We ran r2SCAN+D3(BJ) on NaMg2InSe4(100) surface (space group I-42m, no. 121) (slab thickness = 9.4 Å) and found that its calculated electronic band gap is 1.8 eV. We ran PBEsol on NbCo4Al5 (space group P4/mmm, no. 123) and found that its average volume per atom is 12 Å^3/atom. When Si_Ga (7-fold site) in Ca3Ni3Ga8 (space group P-1, no. 2) (on 1 of 16 sublattice sites) is calculated with PBEsol, the near-Fermi-level density of states (DOS, window half-width ≈ 0.4 eV) is 0.370 states/eV per atom. When AuAlS2(110) surface (space group P2/c, no. 13) (slab thickness = 6.3 Å) is calculated with PBEsol, the surface formation energy is 0.5 J/m2.